First-principles data

PBE run on CoNi2Si6 (P-3m1), neutral Ni-on-Si antisite (next to 1 Co and 3 Ni), 36-atom cell, from the pure elements (remark: doubtful: it includes the strain energy of another functional's geometry) finished: formation energy = 0.24 eV
r2SCAN run on rhombohedral SnIn5 (R32, No. 155), neutral O interstitial (O_i), biaxially strained by +2% in the (0001) plane, supercell of 24 atoms, tin-rich (remark: doubtful: it includes the strain energy of another functional's geometry) finished: formation energy = -1.85 eV
r²SCAN+D4 run on trigonal Al5GaN6 (P3m1, No. 156), neutral Al vacancy (V_Al) (site 1 of 5), 48-site supercell, all Δμ = 0 relative to the elemental phases (remark: doubtful: it includes the strain energy of another functional's geometry) finished: formation energy = 9.30 eV
PBEsol run on orthorhombic MoS3 (Imma, No. 74), neutral Mo on the S site (Mo_S) (3-fold site), 32-site supercell, μ_Mo at the Mo-rich limit finished: formation energy = 0.99 eV
r2SCAN run on rhombohedral Tl3AsSe3 (R3m, No. 160), neutral native Tl interstitial (Tl_i), 28-site supercell, all Δμ = 0 relative to the elemental phases finished: formation energy = 0.94 eV
PBE run on CsCl-type AlIr, neutral Al on the Ir site (Al_Ir), 64-site supercell, μ_Al at the Al-rich limit (remark: doubtful: it includes the strain energy of another functional's geometry) finished: formation energy = 0.27 eV
PBEsol run on trigonal FeCu2SSe2 (P3m1, No. 156), neutral Fe on the Cu site (Fe_Cu) (next to 4 S), 36-site supercell, all Δμ = 0 relative to the elemental phases finished: formation energy = -0.27 eV
PBE+D3(BJ) run on MgZn3O4 (Pm), neutral Zn vacancy (site 2 of 3), 32-atom cell, from the pure elements (remark: doubtful: it includes the strain energy of another functional's geometry) finished: formation energy = 5.84 eV
PBE run on rhombohedral GeSiC2 (R3m, No. 160), neutral C vacancy (V_C) (next to 3 Ge and 1 Si), 28-site supercell, all Δμ = 0 relative to the elemental phases finished: formation energy = 3.20 eV
MACE-MPA-0 (machine-learned potential) run on trigonal In4P3Sb (P3m1, No. 156), neutral Sb on the In site (Sb_In) (site 3 of 4), 32-site supercell, all Δμ = 0 relative to the elemental phases finished: formation energy = 1.26 eV
r2SCAN run on CdHgSe2 (P-4m2), neutral F interstitial, 32-atom cell, from the pure elements (remark: doubtful: it includes the strain energy of another functional's geometry) finished: formation energy = -1.71 eV
PBE run on HfTiC2 (R-3m), neutral Hf vacancy, 28-atom cell, from the pure elements finished: formation energy = 8.70 eV
WC run on rhombohedral SnSi3 (R3, No. 146), neutral Sn vacancy (V_Sn) (site 3 of 3), 24-site supercell, μ_Si at the Si-rich limit (remark: doubtful: it includes the strain energy of another functional's geometry) finished: formation energy = 3.15 eV
PBEsol run on cubic NiMoTi2 (Fm-3m, No. 225), neutral Ni vacancy (V_Ni), 32-site supercell, all Δμ = 0 relative to the elemental phases finished: formation energy = 2.99 eV
PET-OMAD-S (machine-learned potential) run on rhombohedral Ge5Si3 (R3m, No. 160), neutral native Si interstitial (Si_i), 32-site supercell, μ_Si at the Si-rich limit finished: formation energy = 3.05 eV
LDA run on Cd2SnGeO6 (R3), neutral Sn vacancy, 40-atom cell, from the pure elements (remark: doubtful: it includes the strain energy of another functional's geometry) finished: formation energy = 9.83 eV
r²SCAN+SOC run on Hf3W3C5 (Cm), neutral W vacancy (site 2 of 2), 33-atom cell, from the pure elements (remark: doubtful: it includes the strain energy of another functional's geometry) finished: formation energy = 2.76 eV
PET-OMat-S (machine-learned potential) run on rhombohedral Al2In2PAs3 (R3m, No. 160), neutral As vacancy (V_As) (next to 1 Al and 3 In), 32-site supercell, all Δμ = 0 relative to the elemental phases finished: formation energy = 2.16 eV
PET-OMat-S (machine-learned potential) run on tetragonal CoSi2 (I4/mmm, No. 139), neutral native Co interstitial (Co_i), biaxially strained by -1.2% in the (001) plane, supercell of 24 atoms, silicon-rich finished: formation energy = 0.32 eV
LDA run on w-BN (P6_3mc, No. 186), neutral N vacancy (V_N), 48-site supercell, μ_N at the N-rich limit (remark: doubtful: it includes the strain energy of another functional's geometry) finished: formation energy = 9.26 eV
SevenNet-0 (machine-learned potential) run on trigonal ZnMgO2 (P3m1, No. 156), neutral Zn vacancy (V_Zn) (site 2 of 3), 36-site supercell, all Δμ = 0 relative to the elemental phases finished: formation energy = 5.41 eV
PBEsol run on rhombohedral Sn2ZnMgO6 (R3, No. 146), neutral Sn on the Zn site (Sn_Zn), 40-site supercell, all Δμ = 0 relative to the elemental phases finished: formation energy = 1.77 eV
r2SCAN run on monoclinic Al3Cu (C2/m, No. 12), neutral Cu on the Al site (Cu_Al) (next to 9 Al and 3 Cu), 48-site supercell, μ_Cu at the Cu-rich limit finished: formation energy = -0.28 eV
RPBE run on GaGeTe, neutral Ga vacancy (V_Ga) in a sheet, 24-site supercell, all Δμ = 0 relative to the elemental phases (remark: doubtful: it includes the strain energy of another functional's geometry) finished: formation energy = 1.74 eV